| Formula | Symmetry | Functional | Remark | E$_{form}$ [eV/atom] | lab value |
|---|---|---|---|---|---|
| Ru$_2$ZrN | No. 65 | rev-vdW-DF2 | doubtful: it includes the strain energy of another functional's geometry | -0.3 | - |
| ZrGaTl2 | I4/mmm | HSE06 hybrid DFT | - | -0.1 | - |
| Ca$_2$In$_3$Sn | No. 8 | DFT (PBEsol) | - | -0.5 | - |
| GaAsSiSe | No. 156 | DFT-LDA | - | -0.3 | - |
| Hf$_2$VSi$_2$Ge | No. 65 | r2SCAN meta-GGA | - | -0.3 | - |
| Sn$_3$C | No. 164 | PET-OMAD-S (machine-learned potential) | - | 0.5 | - |
| Cs$_2$Ag$_2$HfSe$_2$S$_2$ | No. 5 | MACE-MPA-0 (machine-learned potential) | - | -1.0 | - |
| Pt$_2$AgGa$_2$ | No. 164 | AM05 | - | -0.3 | - |
| Zr2PtS4Se2 | C2/m | r2SCAN meta-GGA | doubtful: it includes the strain energy of another functional's geometry | -1.3 | - |
| H$_2$HgF$_4$ | No. 12 | r2SCAN+D3(BJ) | - | -1.6 | - |
| NaAgCaSnS$_4$ | No. 82 | DFT (PBEsol) | - | -0.9 | - |
| HfRuTi2N2 | Pm | WC | doubtful: it includes the strain energy of another functional's geometry | -1.1 | - |
| Sc$_3$Pt$_2$Mg | No. 123 | HSE06 hybrid DFT | - | -1.0 | - |
| Pt$_4$Pd$_6$LiCu | No. 139 | DFT (PBEsol) | - | -0.1 | - |
| Zn2SnO4 | Cmmm | DFT (PBEsol) | - | -1.5 | - |
| InAl$_3$P$_3$Sb | No. 156 | MS2 | doubtful: it includes the strain energy of another functional's geometry | -0.4 | - |
| BiGaO$_3$ | No. 8 | MACE-MPA-0 (machine-learned potential) | - | -1.7 | - |
| FeB$_4$ (iron tetraboride) | No. 58 | DFT (PBEsol) | - | -0.2 | - |
| Ba3SrSSe3 | Pmmm | r2SCAN+D3(BJ)-ATM | - | -2.4 | - |
| Hg$_8$SeTe$_7$ | No. 156 | DFT (PBEsol) | - | -0.1 | - |
| MgNb$_2$B$_6$ | No. 191 | r2SCAN meta-GGA | - | -0.6 | - |
| ZrSn$_2$S$_3$Se$_3$ | No. 146 | rVV10 | - | -0.7 | - |
| CaSiF₆ | Fm3̄m | DFT-LDA | - | -3.8 | CaSiF6 (tetragonal): formation enthalpy -2824 kJ/mol, or -3.659 eV/atom (298.15 K) |
| Hf$_3$TiC$_2$Ge$_2$ | No. 156 | r2SCAN meta-GGA | - | -0.9 | - |